Simulation summary

VSnSe3Te (space group Cm) by HSE06+D3(BJ) → theoretical electronic band gap 0.00 eV
W2SO5 (space group P4mm) by r2SCAN → theoretical electronic band gap 0.87 eV
C6H12Se2 (space group P-1), at 0.5 GPa by HSE06+D3 → theoretical electronic band gap 2.71 eV
Ru2Co3PtAl2 (space group Pmmm) by HISS → theoretical electronic band gap 0.00 eV
Mg2HfZrRh2Ga2 (space group P-4m2) by HSE06 → theoretical electronic band gap 0.00 eV
Bi3NbO7 (space group C222_1) by evGW0@r2SCAN → theoretical electronic band gap 3.03 eV
MnRu2Ga (space group R-3m), -0.75% (10-10) biaxial strain by HSE06 → theoretical electronic band gap 0.00 eV
Mn3Se4 (space group P6_3/m) by SCAN+rVV10 → theoretical electronic band gap 0.00 eV
Mg2Au2Ga (space group Fdd2) by r2SCAN → theoretical electronic band gap 0.00 eV
Zr4Ru (space group R-3m), with the lattice vectors of Ti4Ru by LDA → theoretical electronic band gap 0.00 eV
SnW2O8 (space group P-3m1) by N12 → theoretical electronic band gap 4.08 eV
GaAl3SbAs3 (space group P3m1) by LDA (remark: doubtful: the gap is so narrow that the bands may be crossed or inverted) → theoretical electronic band gap 0.02 eV